Calculated properties

Q: What does harmonic transition-state theory on rev-vdW-DF2 give for the reaction Mo((CH3)3CNH)((CH3)3CN)(NH)* → Mo((CH3)3CN)2(NH)* + H* on Mo/N-terminated β-Mo2N(001) (remark: this method missed its lab check on barriers)?
A: The log10 k_fwd (s⁻¹) at 200 °C is 4.0, the log10 k_fwd (s⁻¹) at 300 °C is 5.7, the log10 k_fwd (s⁻¹) at 400 °C is 6.8 and the log10 of the site-normalized backward rate constant in s⁻¹ at unit coverages, 300 °C is 1.7.

Q: What does LAK on r2SCAN geometries give for an In atom (bonded to 5 O; 3.62 Å from the defect) at interstitial H (charge -1; as a hydroxyl; nearest metals Zn at 2.4 Å, In at 2.7 Å, In at 2.8 Å, Zn at 2.9 Å and In at 2.9 Å) in InGaZnO₄ (amorphous, low density, 4.75 g/cm³) (remark: such values missed their lab check, which had only other elements; a learned potential made the glass; metals trap two of the electrons, and in HSE06 such forms are almost never as stable as charge +1; includes a lasting rearrangement of the glass)?
A: The quadrupole coupling constant C_Q of ¹¹⁵In is -140 MHz.